Computed values

We ran DFT (r2SCAN) on an O atom (bonded to 2 In, 1 Ga and 1 Zn; 2.82 Å from the defect) at an O vacancy (charge +2; the missing O was bonded to 2 Ga and 1 Zn; nearest metals Zn at 1.6 Å, Ga at 2.3 Å, Ga at 2.3 Å, Ga at 2.6 Å and Ga at 3.2 Å) in a-InGaZnO₄ (remark: not checked against measurements; a learned potential made the glass; without the cell's charged background, about 0.2 eV higher per unit of positive charge; with the core hole its sign may differ) and found that its O 1s binding energy shift without final-state effects, relative to the O average in the defect-free film is 0.88 eV and its O 1s BE shift (initial state only, same atom, defective minus pristine) is 0.28 eV.